Computed values

According to PBEsol, SrBi2O6 (P-31m) (+1.5% uniaxial strain along [0001]) has a low-frequency dielectric constant of 11.7.

At the PBEsol level, ordered Hf0.5Zr0.5O2 (P-4m2) (+1% biaxial strain in the (001) plane) shows a low-frequency dielectric constant of 90.6. Experimentally, Hf0.5Zr0.5O2 (alloy, Pca21) has a static permittivity of 33.66 (at 100 kHz, 12 nm ALD ferroelectric film between TiN electrodes, annealed at 500 °C, from butterfly-shaped voltage sweep, capacitance-voltage).